First-principles data

all-amorphous Al2O3-on-In3GaZn2O8 stack, W on In's site with added H (charge +3; spin moment 1 μB; 7.0 Å into the amorphous In3GaZn2O8 from the interface; nearest its centre are O at 1.0 Å, H at 1.5 Å and W at 1.5 Å) in a stack
functional: PBEsol on HSE06 geometries
remark: atoms' shifts narrowly missed their lab check; one small model of the interface; includes a wider rearrangement of the stack
initial-state ΔBE(In 3d) due to the defect (single atom, 2nd highest ΔBE of 3 site types 2.8 Å from defect center): 0.93 eV
initial-state In 3d core-level shift (CLS) in binding energy due to the defect for a single atom at 2.8 Å from its centre (highest in value of 3 inequivalent sites there): 1.00 eV
initial-state O 1s BE shift due to the defect for the atom with the lower of 2 distinct values 2.9 Å from its center: 0.67 eV
initial-state O 1s BE shift due to the defect for the atom with the higher of 2 distinct values 2.9 Å from its center: 1.60 eV
change in initial-state Zn 2p binding energy caused by the defect at one atom 3.4 Å from its centre: 1.13 eV
change in initial-state O 1s binding energy caused by the defect at one atom 3.4 Å from its centre: 0.85 eV

all-amorphous Al2O3-on-InGaZn4O7 stack, interstitial O (charge 0; 2.5 Å into the amorphous InGaZn4O7 from the interface; nearest its centre are O at 0.0 Å, In at 2.1 Å and In at 2.1 Å) in a stack
functional: PBEsol on HSE06 geometries
remark: atoms' shifts narrowly missed their lab check; one small model of the interface; includes a wider rearrangement of the stack; atoms move off their sites
initial-state In 3d BE shift due to the defect for the atom with the lower of 2 distinct values 2.1 Å from its center: -0.02 eV
initial-state In 3d BE shift due to the defect for the atom with the higher of 2 distinct values 2.1 Å from its center: 0.05 eV
change in initial-state In 3d binding energy caused by the defect at one atom 2.2 Å from its centre: -0.10 eV
initial-state O 1s BE shift due to the defect for the atom with the lower of 2 distinct values 2.7 Å from its center: -0.16 eV
initial-state O 1s BE shift due to the defect for the atom with the higher of 2 distinct values 2.7 Å from its center: -0.08 eV
initial-state O 1s BE shift due to the defect for the atom with the lower of 2 distinct values 2.8 Å from its center: -0.15 eV